DFT results

1. InGaZnO4 with an amorphous structure, In atom (bonded to 6 O at 2.08 to 2.54 Å), undefected host, quenched structure no. 2: LAK on r2SCAN geometries (remark: such values missed their lab check, which had only other elements; a learned potential made the glass; the sign means little, as η is near 1) quadrupole coupling C_Q of ¹¹⁵In 115 MHz
2. intermediate 1 for H2SO4-assisted Si-N hydrolysis of Si(NH2)3-NHSiH3 (Si3N4 cluster model) in water, 3 further explicit waters, etchant at 1 mol/L, its parts already together, associative path; at this point: adduct: B3LYP-D4/C-PCM Si-N distance (bond to the leaving group) 1.716 Å, Si-O distance (new bond) 1.848 Å, angle between the new bond and the bond to the leaving group 92 degrees
3. isolated neutral S–Zr diatomic system, energy: CM frame, scattering: classical, potential: repulsive part, state: lowest found: scalar-relativistic Hartree-Fock (remark: not checked against measurements) momentum-transfer cross section (at 100 eV) 4.05 Å², momentum-transfer cross section (at 300 eV) 2.42 Å², momentum-transfer cross section (at 1000 eV) 1.16 Å², momentum-transfer cross section (at 3000 eV) 0.557 Å²
4. MoSi2 (I4/mmm, No. 139), solute Ti atoms, element-rich limits at μi = μi(pure element) or where a vacancy formation energy reaches zero, other compounds neglected: PBEsol on r2SCAN geometries (remark: not checked against measurements; may not be converged with the cell's size; this route is in doubt) equilibrium activation energy of diffusion as an interstitial, from its most stable site (Mo-rich) 6.65 eV, equilibrium activation energy of diffusion as an interstitial, from its most stable site (Si-rich) 8.40 eV